Simulation summary

We ran r2SCAN+rVV10 on InMe3 adsorbed on GaN(10-10), with one NH2 on each top Ga and one H on each top N (adsorbed without dissociation, 1.01/nm²) (remark: not checked against measurements) and found that its E_slab+ads − E_slab − E_ads,free is -1.15 eV.